According to the learned potential PET-MAD, at its own relaxed structure and not DFT's, orthorhombic ZrPtZn [Pnma, orthorhombic] has a mean atomic volume of the MLFF-optimized structure of 17.30 Å3/atom, an E$_f$ (MLIP energies, MLIP-relaxed geometries) of -0.891 eV per atom and a ML-potential decomposition energy (negative if stable, all structures relaxed with the same potential) of 38 meV/atom. At the the learned potential PET-OMATPES, at its own relaxed structure and not DFT's level, CoIrZnGa [F-43m] shows a mean atomic volume of the MLFF-optimized structure of 12.78 Å3/atom, an E$_f$ (MLIP energies, MLIP-relaxed geometries) of -0.277 eV per atom and a ML-potential decomposition energy (negative if stable, all structures relaxed with the same potential) of 44 meV/atom.